Calculated properties

compound	symmetry	method	electron density-of-states effective mass [m0]	N_c at 300 K [cm⁻³]	energy difference between the first and second conduction bands [eV]	effective mass of a hole (m*_h) [m0]	hole DOS effective mass [m0]	N_v at 300 K [cm⁻³]
monoclinic IOCl	P2_1/c	r²SCAN+rVV10	1.2	3.4e+19	0.01	2.6	7.6	5.3e+20
monoclinic C4H7N3O2S	P2/c	r²SCAN+rVV10	6.3	4e+20	0.00	8.0	11	9e+20